| Formula | Symmetry | Case | Functional | Remark | Energy of substitution [eV] |
|---|---|---|---|---|---|
| delta-titanium nitride | - | N-site O, substituted fraction x = 1/16 | DFT (r2SCAN) | - | -1.64 |
| Sc2InN3 | P-3m1, trigonal | N-site Si (next to 3 In and 3 Sc), substituted fraction x = 1/12 | MACE-MPA-0 (machine-learned potential) | - | 4.51 |
| vanadium disilicide | P3112, trigonal | Si-site As, substituted fraction x = 1/18 | DFT (r2SCAN) | - | 0.64 |
| Ta2CN | Pmma, orthorhombic | N-site O, substituted fraction x = 1/8 | DFT (LDA) | - | -1.35 |
| Cd2HgZn2S5 | R3m | Ga substituting for Zn (site 2 of 2), 1 in 8 | r2SCAN+D3(BJ) | doubtful: it includes the strain energy of another functional's geometry | 1.35 |
| Ge6Si | C2/m | P substituting for Ge (site 4 of 6), 1 in 36 | DFT (r2SCAN) | doubtful | 0.60 |
| MgZn4O5 | I4/mmm, tetragonal | Zn-site Sn (site 2 of 2), substituted fraction x = 1/20 | r2SCAN+rVV10 | doubtful: it includes the strain energy of another functional's geometry | 2.98 |
| TiMoCN | P3m1 | V substituting for Mo, 1 in 9 | PET-OMat-S (machine-learned potential) | - | -0.67 |
| Ba4Se3S5 | P1, triclinic | S-site Sb (site 4 of 5), substituted fraction x = 1/15 | DFT (LDA) | - | 1.85 |
| cubic gallium nitride | - | Ga-site Si, substituted fraction x = 1/27 | AM05 | doubtful: it includes the strain energy of another functional's geometry | -0.08 |
| rubidium auride | Pm-3m, cubic | Au-site Hg, substituted fraction x = 1/16 | r2SCAN+D4 | doubtful | -0.08 |
| Y3In2Al2GaN8 | Cm, monoclinic | Y-site Ca (site 3 of 3), substituted fraction x = 1/6 | DFT (PBE) | doubtful: it includes the strain energy of another functional's geometry | 2.19 |
| willemite-II silicon nitride | I-43d, cubic | Si-site Bi, substituted fraction x = 1/12 | MACE-MPA-0 (machine-learned potential) | - | 6.06 |
| BaSrSi4 | P-3m1 | Ni substituting for Si (site 1 of 2), 1 in 16 | RPBE | doubtful: it includes the strain energy of another functional's geometry | -0.92 |
| Al4P3As | R3m, rhombohedral | Al-site Ge (site 3 of 4), substituted fraction x = 1/16 | DFT (PBE) | - | 1.86 |
| TiMoC2 | R-3m | N substituting for C, 1 in 14 | PET-OMat-S (machine-learned potential) | - | -1.19 |